DFT results

Q: What does r²SCAN give for Ga3Sm5 (P4/ncc)?
A: The E above hull is 2 meV/atom.

Q: What does r²SCAN give for Al2W3V3 (Pmm2)?
A: The E above hull is 70 meV/atom.

Task: estimate the r²SCAN result for Sn3In4 (R-3m).
Answer: E above hull 85 meV/atom

Task: estimate the r²SCAN result for MnCo3Pt12 (P4/mmm).
Answer: E above hull 3 meV/atom